DFT results

## tetragonal Cu1 La1 Ni1 Si2 in P4/nmm, (100) facet, slab thickness = 4.1 Å
LDA results
density of states within about 0.2 eV of the Fermi level: 0.448 states/eV per atom